Calculated properties

When BaAu2GeSe4 [I222] is calculated with DFT (PBEsol), the ΔE_f is -0.66 eV atom⁻¹.
When SrLaRh2N2 [P-4m2] is calculated with DFT (r2SCAN), the lowest ω_opt(Γ) (< 0 if imaginary) is 81.75 1/cm.
When In2SeCl4 [I4/mmm] is calculated with DFT (PBEsol) (remark: without LO-TO splitting), the ω_max(Γ) is 259 1/cm.
When Ga2AlBP4 [Amm2] is calculated with hybrid DFT (HSE06) (remark: without LO-TO splitting), the ω_max(Γ) is 630 1/cm.
When CoCrO3 [R-3] is calculated with SOGGA, the average volume per atom is 8.8 Å^3/atom.
When AlN [P42/mnm] (+3% uniaxial strain along [110]) is calculated with DFT-LDA, the calculated VBM–CBM gap is 3.77 eV. In the lab, unstrained AlN (P63mc) shows a band gap of 6.3 eV (direct).
When delafossite CuGaO2 (+1% biaxial strain in the (10-10) plane, other dimensions held) is calculated with DFT-LDA, the E_strained − E_unstrained is 3.409 meV atom⁻¹ and the mean biaxial stress (tension positive) is 5.022 GPa.
We ran SevenNet-0 (machine-learned potential) on Heusler FeCo2Ge and found that its average volume per atom is 11.8 Å^3/atom.
We ran r2SCANh+SOC on Ag3NbS3Se [R3m] and found that its average volume per atom is 28.4 Å^3/atom.
We ran WC on ZnLa2N2 [I4/mmm] and found that its average volume per atom is 17.7 Å^3/atom.
When KNaTa2O6 [Fm-3m] is calculated with DFT (PBEsol), the Poisson's ratio (Hill) is 0.251, the longitudinal wave speed c_L in a polycrystal is 7.319 km/s, the transverse elastic wave velocity in the polycrystal is 4.222 km/s and the Debye temperature from elastic constants is 601.1 K.
When B3N2P [Imm2] (-0.5% biaxial strain in the (100) plane) is calculated with DFT (r2SCAN), the lowest ω_opt(Γ) (< 0 if imaginary) is 384.1 1/cm, the directionally averaged lattice thermal conductivity κ_L at 300 K is 165.7 W/(m K) and the average lattice thermal conductivity of the isotopically pure crystal at 300 K is 187.1 W/(m K).